1. non-crystalline InGaZnO$_{4}$ formed by cooling at 3 kelvin per picosecond, O atom (neighbours Ga at 1.80 Å (which has 4 O), Zn at 1.94 Å (4 O), Zn at 1.99 Å (5 O); 3.3 Å from the defect) at an O vacancy (charge 0; the missing O was bonded to 2 In, 1 Ga and 1 Zn; nearest metals Ga at 1.5 Å, Zn at 1.8 Å, In at 2.0 Å, In at 2.5 Å and Zn at 3.3 Å): r2SCAN with half a core hole (remark: such values missed their lab check; a learned potential made the glass) O K-edge XANES onset shift (same atom, with defect minus without) -0.27 eV, shift of the intensity-weighted mean energy of the O K-edge absorption vs. the same atom with the defect absent 0.24 eV